DFT results

Crystal  Space group  System  Theory  Remark  Result
tetragonal Ag2Pd5Zr (100)  I4/mmm, No. 139  4.0 Å thin film  HSE12  doubtful  average DOS within approximately ±0.2 eV of the Fermi level 0.216 states/eV per atom
monoclinic Ga2AgSc8  C2/m, No. 12  neutral Sc monovacancy (10-fold site), 33-atom cell, μ_i = μ_i(pure element)  PET-MAD-S 1.6 (machine-learned potential)  -  E_form 0.85 eV
monoclinic Ag3AuBa3 (100)  C2/m, No. 12  11.2 Å thin film  hybrid DFT (HSE06)  -  average DOS within approximately ±0.2 eV of the Fermi level 0.510 states/eV per atom
trigonal Al2GaBP4  P3m1, No. 156  -  HSE03  -  calculated direct gap E_g,dir 1.357 eV
monoclinic NiTi2P (001)  P2_1/m, No. 11  12.9 Å thin film  DFT (PBEsol)  -  average DOS within approximately ±0.2 eV of the Fermi level 1.081 states/eV per atom
monoclinic AlIn2P2As  Cm, No. 8  neutral Al monovacancy (next to 1 As and 3 P), 36-atom cell, μ_i = μ_i(pure element)  revTPSS  doubtful: it includes the strain energy of another functional's geometry  E_form 3.39 eV
monoclinic TlLa5SeS3  Cm, No. 8  -  PET-MAD-S 1.6 (machine-learned potential)  -  aggregate shear-wave velocity V_S 2.300 km s⁻¹; θ_D from elastic constants 252.8 K
monoclinic CuF3  C2/m, No. 12  freestanding sheet, 2 layers thick  r2SCAN+D4  -  VBM depth below vacuum 10.16 eV
tetragonal CdCu2GeTe4  I-42m, No. 121  Sn dopant on a Cd site, 1 of 5 replaced  DFT (PBEsol)  doubtful  substitutional energy 0.92 eV
tetragonal Ga2Zr2La  I4/mmm, No. 139  -  hybrid DFT (HSE06)  -  average DOS within approximately ±0.4 eV of the Fermi level 0.908 states/eV per atom
CsLiTiF6  P312  (11-20) surface, 10.6 Å film  DFT (r2SCAN)  -  surface energy σ 0.57 J/m2
tetragonal NaH3ZnO3 (110)  P4_2bc, No. 106  7.6 Å thin film  DFT (r2SCAN)  -  VBM depth below vacuum 6.45 eV